[hybrid DFT (HSE06)] YAlV₂O₈ in I-4, no. 82: calculated direct gap E_g,dir = 3.589 eV